Calculated properties

When an O atom (bonded to 3 Ga; 3.49 Å from the defect) at an O vacancy holding one H (charge +1; as H on metal; the missing O was bonded to 3 Ga; nearest metals Ga at 1.6 Å, Ga at 2.8 Å, Ga at 3.0 Å, Ga at 3.1 Å and Ga at 3.3 Å) in amorphous-phase Ga$_{2}$O$_{3}$ is calculated with HSE06 on r2SCAN geometries (remark: such values missed their lab check; a learned potential made the glass), the ¹⁷O quadrupolar coupling constant C_Q is 4.69 MHz.

We ran HSE06 on r2SCAN geometries on an O atom (bonded to 1 In, 2 Ga and 1 Zn; 2.68 Å from the defect) at an O vacancy holding one H (charge +1; as H on metal; the missing O was bonded to 2 Ga; nearest metals Ga at 1.8 Å, Ga at 2.4 Å, Zn at 2.7 Å, Ga at 2.9 Å and Zn at 3.0 Å) in In-Ga-Zn oxide (amorphous, 1:4:1 metal atomic ratio) (remark: such values missed their lab check; a learned potential made the glass) and found that its ¹⁷O quadrupolar coupling constant C_Q is -2.66 MHz.

When an O atom (bonded to 2 Ga and 1 Zn; 3.22 Å from the defect) at interstitial H (charge -1; as a hydroxyl; nearest metals In at 2.6 Å, Ga at 2.6 Å, In at 2.6 Å, In at 2.6 Å and Ga at 2.9 Å) in amorphous In-Ga-Zn oxide (In:Ga:Zn = 3:2:1) is calculated with LAK on r2SCAN geometries (remark: such values missed their lab check; a learned potential made the glass; it may ionize in a larger cell; metals trap two of the electrons, and in HSE06 such forms are almost never as stable as charge +1), the ¹⁷O quadrupolar coupling constant C_Q is 5.36 MHz.

When an O atom (bonded to 2 In and 1 Ga at 1.86 to 2.23 Å) in amorphous In-Ga oxide (In:Ga = 2:1) (defect-free, quenched sample 6) is calculated with HSE06 on r2SCAN geometries (remark: such values missed their lab check; a learned potential made the glass), the ¹⁷O quadrupolar coupling constant C_Q is 5.85 MHz.

We ran HSE06 on r2SCAN geometries on an O atom (bonded to 3 Ga; 2.75 Å from the defect) at an O vacancy holding one H (charge -1; as H on metal; the missing O was bonded to 2 In and 1 Ga; nearest metals Ga at 1.6 Å, In at 2.4 Å, In at 2.5 Å, Ga at 3.2 Å and Ga at 3.4 Å) in amorphous In-Ga mixed oxide with a molar In-to-Ga ratio of 1:2 (remark: such values missed their lab check; a learned potential made the glass; metals trap two of the electrons, and in HSE06 such forms are almost never as stable as charge +1; includes a lasting rearrangement of the glass) and found that its ¹⁷O quadrupolar coupling constant C_Q is 5.86 MHz.

When an O atom (bonded to 3 Ga and 1 Zn at 1.87 to 2.50 Å) in In-Ga-Zn oxide (amorphous, 2:3:1 metal atomic ratio) (defect-free, melt-quenched sample 4) is calculated with HSE06 on r2SCAN geometries (remark: such values missed their lab check; a learned potential made the glass), the ¹⁷O quadrupolar coupling constant C_Q is 4.67 MHz.

We ran HSE06 on r2SCAN geometries on an O atom (bonded to 3 In and 1 Zn at 2.12 to 2.20 Å) in In-Ga-Zn oxide (amorphous, 5:1:6 metal atomic ratio) (defect-free, melt-quenched sample 5) (remark: such values missed their lab check; a learned potential made the glass) and found that its ¹⁷O quadrupolar coupling constant C_Q is 4.30 MHz.

We ran HSE06 on r2SCAN geometries on an O atom (bonded to 3 In; 2.29 Å from the defect) at an O vacancy with one H 2.9 Å away (charge -1; as H on metal; the missing O was bonded to 3 In and 1 Zn; the metals nearest to the vacant site are In at 1.9 Å, In at 2.1 Å, Zn at 2.2 Å, In at 2.2 Å and In at 3.6 Å) in amorphous In-Ga-Zn oxide (In:Ga:Zn = 4:1:1) (remark: such values missed their lab check; a learned potential made the glass; it may ionize in a larger cell; metals trap two of the electrons, and in HSE06 such forms are almost never as stable as charge +1) and found that its ¹⁷O quadrupolar coupling constant C_Q is 3.86 MHz.